Task: estimate the DFT-LDA result for cubic CsK2As [No. 225].
Answer: theoretical band gap 1.13 eV

Q: What does GGA-PBEsol give for HfFeIrIn [F-43m] (-1.2% biaxial strain in the (110) plane)?
A: The volume per atom is 15.4 Å3/atom.

Q: What does optB86b-vdW give for TiVMoTe6 [Cm] (remark: doubtful: it includes the strain energy of another functional's geometry)?
A: The enthalpy of formation is -0.38 eV/atom.

Task: estimate the PET-MAD-S 1.6 (machine-learned potential) result for trigonal V5W4 [No. 164].
Answer: volume per atom 14.5 Å3/atom